## O-vacancy–F complex near the interface of SiO$_2$ on Si$_{0.25}$Ge$_{0.75}$(001) at its own relaxed lattice constant, 0.0 Å into the amorphous SiO2 from interface 1
r2SCAN meta-GGA results
remark: one site in one model; its depth differs with its charge; not checked against measurements
energy required to remove the F atom to a free neutral atom at fixed defect charge 0: 3.99 eV
energy required to remove the F atom to a free neutral atom at fixed defect charge -1: 6.79 eV
BE w.r.t. free F atom (positive = bound, midgap E$_F$ in Si$_{0.25}$Ge$_{0.75}$): 3.99 eV
fluorine binding energy referenced to the isolated atom in the n-type limit (Fermi energy at the CBM of Si$_{0.25}$Ge$_{0.75}$, positive if favorable): 4.23 eV

## nitrogen dangling bond with three Ga neighbours plus an added F atom, near the interface of Si$_3$N$_4$ grown on the polar faces of GaN, 1.0 Å into the GaN from interface 2, the N face, (000-1), of GaN against Si3N4
HSE06 hybrid DFT results
remark: one site in one model; the site was built around H, so may be tight; a lower structure may be missing; a nearby site is lower; a lower state of another sort isn't counted; not checked against measurements
energy required to remove the F atom to a free neutral atom at fixed defect charge 0: 2.04 eV
energy cost of removing the bound F as a free atom with the Fermi energy at the valence band edge E$_v$ of GaN: 2.04 eV

## an O vacancy with added F near the interface of Si4O5N2 on Si(001), 0.6 Å into the Si from interface 2
HISS results
remark: one site in one model; a nearby site is lower; a lower state of another sort isn't counted; not checked against measurements
energy required to remove the F atom to a free neutral atom at fixed defect charge 0: 4.31 eV
fluorine binding energy referenced to the free atom for a Fermi level at the silicon valence band edge (positive when bound): 4.96 eV
fluorine binding energy referenced to the free atom for a Fermi level in the middle of the silicon band gap (positive when bound): 4.31 eV
BE relative to gas-phase atomic F (E$_C$ − E$_F$ = 0 in Si, positive = favorable binding): 4.47 eV

## F-decorated O vacancy near the Al$_2$O$_3$ interface on the Ga-terminated GaAs(001) surface, 0.1 Å into the amorphous Al2O3 from interface 1, the upper cation-terminated (001) face of GaAs against Al2O3
r2SCAN meta-GGA results
remark: one site in one model; not checked against measurements
energy required to remove the F atom to a free neutral atom at fixed defect charge -1: 6.26 eV

## an O vacancy with added F near the interface of GeO2 on Ge(001), 0.4 Å into the amorphous GeO2 from interface 1
r2SCAN meta-GGA results
remark: one site in one model; not checked against measurements
energy required to remove the F atom to a free neutral atom at fixed defect charge +1: 5.17 eV
energy required to remove the F atom to a free neutral atom at fixed defect charge 0: 4.31 eV
energy required to remove the F atom to a free neutral atom at fixed defect charge -1: 4.66 eV
fluorine binding energy referenced to the free atom for a Fermi level at the germanium valence band edge (positive when bound): 4.55 eV
fluorine binding energy referenced to the free atom for a Fermi level in the middle of the germanium band gap (positive when bound): 4.41 eV
BE relative to gas-phase atomic F (E$_C$ − E$_F$ = 0 in Ge, positive = favorable binding): 4.31 eV

## an O dangling bond (backed by one Si) with added F near the interface of SiO2 on Si(001) (model 3), 5.4 Å into the amorphous SiO2 from interface 1
HISS results
remark: one site in one model; the site was built around H, so may be tight; a lower structure may be missing; not checked against measurements
energy required to remove the F atom to a free neutral atom at fixed defect charge 0: 1.76 eV

## indium dangling bond with two P neighbours and one O neighbour plus an added F atom, near an Al$_2$O$_3$/InP(001) (In-terminated) interface, 0.3 Å into the InP from interface 2, the lower cation-terminated (001) face of InP against Al2O3
r2SCAN meta-GGA results
remark: one site in one model; the defect moves or rebonds away from this site; the site was built around H, so may be tight; a lower structure may be missing; the passivant also bonds to other atoms; not checked against measurements
energy cost of removing the bound F as a free atom with the Fermi energy at the valence band edge E$_v$ of InP: 4.41 eV
BE w.r.t. free F atom (positive = bound, midgap E$_F$ in InP): 4.91 eV
fluorine binding energy referenced to the isolated atom in the n-type limit (Fermi energy at the CBM of InP, positive if favorable): 5.41 eV

## C on Si's site with added F near the interface of SiO2 on the polar faces of 4H-SiC, 3.2 Å into the 4H-SiC from interface 1, the Si face, (0001), of 4H-SiC against SiO2
HISS results
remark: one site in one model; its depth differs with its charge; not checked against measurements
energy required to remove the F atom to a free neutral atom at fixed defect charge +1: 2.89 eV
energy required to remove the F atom to a free neutral atom at fixed defect charge 0: 0.86 eV
energy required to remove the F atom to a free neutral atom at fixed defect charge -1: 1.46 eV
F removal energy referenced to the free atom at E$_F$ = (E$_c$ + E$_v$)/2 of 4H-SiC (positive if bound): 1.02 eV
fluorine binding energy referenced to the isolated atom in the n-type limit (Fermi energy at the CBM of 4H-SiC, positive if favorable): 1.37 eV

## an O vacancy with added F near the interface of monoclinic HfO2(001) on amorphous SiO2, 0.6 Å into the amorphous SiO2 from interface 1
HISS results
remark: one site in one model; includes a wider rearrangement of the stack; its depth differs with its charge; not checked against measurements
energy required to remove the F atom to a free neutral atom at fixed defect charge -1: 5.62 eV
binding energy (positive if bound) relative to a free F atom (Fermi level at the CBM of monoclinic HfO2): 5.62 eV

## O vacancy plus F close to the interface between orthorhombic-phase Hf$_{0.5}$Zr$_{0.5}$O$_2$(100) and amorphous Al$_2$O$_3$, 0.7 Å into the amorphous Al2O3 from interface 1
HSE06 hybrid DFT results
remark: one site in one model; not checked against measurements
energy required to remove the F atom to a free neutral atom at fixed defect charge +1: 6.81 eV
binding energy (positive if bound) relative to a free F atom (Fermi level at the CBM of orthorhombic Hf0.5Zr0.5O2): 6.00 eV

## missing O atom with F added, near the boundary of amorphous SiO$_2$ on amorphous InGaZnO$_4$, 0.1 Å into the amorphous SiO2 from interface 2
HISS results
remark: one site in one model; a nearby site is lower; a lower state of another sort isn't counted; not checked against measurements
binding energy E$_b$ referenced to an isolated F atom, positive for a bound state, for the Fermi level at the valence band maximum of amorphous InGaZnO$_4$: 3.86 eV
binding energy of F relative to a free F atom (positive if bound), Fermi level at midgap of amorphous InGaZnO$_4$: 5.63 eV

## an N dangling bond (backed by two Si and one Ga) with added F near the interface of Si3N4 on the polar faces of Al0.25Ga0.75N, 1.3 Å into the amorphous Si3N4 from interface 1, the metal face, (0001), of Al0.25Ga0.75N against Si3N4
HSE06 hybrid DFT results
remark: one site in one model; the site was built around H, so may be tight; a lower structure may be missing; the passivant doesn't stay bonded at the defect; the defect moves or rebonds away from this site; not checked against measurements
energy required to remove the F atom to a free neutral atom at fixed defect charge -1: 2.36 eV
BE w.r.t. free F atom (positive = bound, midgap E$_F$ in Al$_{0.25}$Ga$_{0.75}$N): 2.62 eV
fluorine binding energy referenced to the isolated atom in the n-type limit (Fermi energy at the CBM of Al$_{0.25}$Ga$_{0.75}$N, positive if favorable): 4.48 eV

## O vacancy–F complex near the amorphous Al$_2$O$_3$/bixbyite In$_2$O$_3$(001) interface, 0.0 Å into the amorphous Al2O3 from interface 2
HISS results
remark: one site in one model; a nearby site is lower; a lower state of another sort isn't counted; not checked against measurements
energy required to remove the F atom to a free neutral atom at fixed defect charge +1: 6.37 eV

## Se vacancy with added F near the interface of h-BN on monolayer WSe2, 1.6 Å into the monolayer WSe2 from interface 1
HSE06+D3(BJ) results
remark: one site in one model; includes a wider rearrangement of the stack; not checked against measurements
energy required to remove the F atom to a free neutral atom at fixed defect charge 0: 4.12 eV
energy required to remove the F atom to a free neutral atom at fixed defect charge -1: 3.80 eV
energy required to remove the F atom to a free neutral atom at fixed defect charge -2: 3.79 eV
atomic F binding energy (positive if bound), E$_F$ at the VBM of single-layer WSe$_2$: 4.88 eV
passivation energy relative to a free F atom (positive for binding), mid-gap Fermi level of monolayer WSe$_2$: 4.12 eV
energy to remove the bound F as a free atom, with E$_F$ at the CBM of monolayer WSe$_2$: 3.80 eV

## carbon substituting for oxygen together with added fluorine near the amorphous HfO$_2$/amorphous InGaZnO$_4$ interface, 3.1 Å into the amorphous InGaZnO4 from interface 1
r2SCAN meta-GGA results
remark: one site in one model; includes a wider rearrangement of the stack; an unsure charge correction; not checked against measurements
binding energy E$_b$ referenced to an isolated F atom, positive for a bound state, for the Fermi level at the valence band maximum of amorphous InGaZnO$_4$: 2.62 eV
binding energy of F relative to a free F atom (positive if bound), Fermi level at midgap of amorphous InGaZnO$_4$: 3.37 eV
F binding energy with E$_F$ at the conduction band edge of a-InGaZnO$_4$ (free-atom reference, positive = bound): 4.13 eV

## O vacancy with added F near the Al$_2$O$_3$/Ge(001) interface, 0.4 Å into the amorphous Al2O3 from interface 1, the upper (001) face of Ge against Al2O3
HISS results
remark: one site in one model; includes a wider rearrangement of the stack; the carrier is trapped on other atoms nearby; its rebonding leaves an atom further out short of a bond; not checked against measurements
energy required to remove the F atom to a free neutral atom at fixed defect charge -2: 4.60 eV